Computed values

β-Ga₂O₃, molybdenum dopant on a gallium site (MoGa) | the study of a defect in HSE06 (on r2SCAN's structures) | deepest defect level from the nearest band edge (HSE06) 1.72 eV